Calculated properties

According to HSE06 ΔSCF on r2SCAN geometries, the O_N-Be_B associate in hexagonal BN (at the measured lattice, charge 0, atom: B with 2 N at 1.42 to 1.43 Å and 1 O at 1.44 Å, 1.4 Å from the defect) (remark: such values missed their lab check, which had only other elements) has a core-level B 1s binding-energy shift (relative to the perfect crystal) of 1.40 eV.
According to r2SCAN ΔSCF, the Ga_Mg-B_Mg associate in MgO (charge 0, atom: B with 2 O at 1.38 Å and 1 Ga at 1.91 Å, part of the defect) (remark: such values missed their lab check, which had only other elements) has a core-level B 1s binding-energy shift (relative to B on Mg's site at charge +1) of -2.82 eV, an initial-state part of the B 1s shift (relative to B on Mg's site at charge +1) of -2.06 eV and a final-state (screening) part of the B 1s shift (relative to B on Mg's site at charge +1) of -0.76 eV.